1. (001)-oriented marcasite-type N2Ru surface, 6.7 Å slab: PBEsol work function 4.08 eV
2. (110)-oriented In3PtY4 surface in No. 123, 10.0 Å slab: PBEsol work function 3.52 eV
3. Ga2PSb, (010) film, about 7 Å thick ({11-20} on the underlying hexagonal axes), with In for the outermost Ga: PBEsol+D3(BJ) work function 4.31 eV
4. (10-11)-oriented Al4Co2Rh surface in No. 166, 10.4 Å slab: PBEsol work function 4.12 eV
5. (100)-oriented FeO4Se surface in No. 31, 11.9 Å slab: BEEF-vdW (remark: not the ground state) work function 5.91 eV
6. (001)-oriented MgN5Ti4 surface in No. 71, 14.9 Å slab: HSE06 work function 3.16 eV
7. (10-11)-oriented Ga2Pt2Rh surface in No. 164, 8.8 Å slab: r2SCAN+SOC work function 5.11 eV
8. (110)-oriented Al3AuY4 surface in No. 123, 10.1 Å slab: r2SCAN+SOC work function 3.43 eV
9. (101)-oriented Ag5ScY4 surface in No. 123, 10.3 Å slab: r2SCAN work function 3.49 eV
10. IrCo8 in I4/mmm, (001) surface, 5.3 Å film: r2SCAN work function 4.59 eV
11. (110)-oriented CoMnRuV surface in No. 216, 4.1 Å slab: PBEsol (remark: doubtful) work function 4.71 eV
12. (001)-oriented CuGaMg4 surface in No. 15, 4.8 Å slab: r2SCAN+SOC work function 3.52 eV
13. (100)-oriented CoGeMg surface in No. 129, 13.4 Å slab: HSE06 work function 4.22 eV
14. (11-20)-oriented AuBaSn surface in No. 194, 4.7 Å slab: r2SCAN+SOC work function 3.48 eV
15. (010)-oriented Cu5RuTi6 surface in No. 35, 19.6 Å slab: r2SCAN+rVV10 work function 4.34 eV
16. (110)-oriented Al2CuNi surface in No. 225, 8.2 Å slab: r2SCAN work function 4.79 eV
17. ZrTiNbN3 in I4mm, (110) surface, 8.8 Å film: PBEsol work function 2.73 eV
18. (100)-oriented Au2BaBiIn surface in No. 119, 4.7 Å slab: r2SCAN work function 3.44 eV
19. NbTe8Zr3 in No. 166, sheet, layer count 1: HSE06+D3(BJ) (remark: doubtful) work function 4.82 eV
20. (001)-oriented LaPd4Sn2 surface in No. 136, 6.3 Å slab: PBEsol work function 3.97 eV
21. (110)-oriented BaPdSb2Zn surface in No. 129, 9.5 Å slab: PBEsol work function 3.65 eV
22. (100)-oriented CoCu2Zr surface in No. 139, 7.2 Å slab: HSE06 work function 4.01 eV
23. (0001)-oriented Co3CuNi3 surface in No. 176, 10.0 Å slab: r2SCAN+rVV10 work function 5.01 eV
24. (101)-oriented Ge2LaNi4 surface in No. 140, 13.1 Å slab: HSE06 work function 3.48 eV
25. (100)-oriented Mg5Zn4 surface in No. 139, 13.1 Å slab: PBEsol work function 3.63 eV
26. Ni2SeS3 in P-3m1, sheet, 2 layers: HISS work function 5.41 eV
27. (11-20)-oriented Ag3InMg2 surface in No. 164, 7.0 Å slab: r2SCAN+D3(BJ)-ATM work function 4.21 eV
28. (110)-oriented Co4NiPt5 surface in No. 123, 7.5 Å slab: GAM work function 4.85 eV
29. AgAuCaSr, (110) film, thickness ≈ 8 Å, Zn substituted for the outermost Ag: MS-PBEl work function 2.63 eV
30. HfZr2C3, (10-10) film, about 11 Å thick ({211} on the underlying cubic axes): r2SCAN work function 3.54 eV
31. (10-10)-oriented Ga6ScY2 surface in No. 191, 19.0 Å slab: HSE06 work function 4.24 eV
32. (101)-oriented Ge3Ti4W surface in No. 140, 6.8 Å slab: r2SCAN work function 3.87 eV